First-principles data

Calculations on the etch step (*Si)3SiH + HF(g) + H2O(g) → (*Si)3SiF + H2(g) + H2O(g) (HF replacing H, with H2O as the proton's relay) on Si(111) capped by a monolayer of H, one on each topmost Si (1.15 nm² cell) with ωB97M-V//r2SCAN+rVV10 (remark: r2SCAN+rVV10 missed its lab check on barriers) yield an activation barrier (from the adsorbed state) of 1.37 eV, a transition-state energy (relative to the separated reactants) of 0.75 eV and a reverse barrier (from the adsorbed products) of 1.95 eV.
Calculations on the ligand transfer O* + SF4 → O-SF3* + F*, which hands F to a top Si atom (originally bonded to 4 O) on amorphous SiO2 (1.4 free OH per nm²) (1.45 nm² cell) with RPBE//r2SCAN+rVV10 (remark: not checked against measurements; one patch of a glass that a learned potential made; the site is in a strained three-membered ring; the surface is metastable, as it has a lower form) yield an activation barrier (from the adsorbed state) of 1.18 eV, a transition-state energy (relative to the separated reactants) of 1.35 eV and an overall barrier (largest rise from any state to a later one) of 1.35 eV.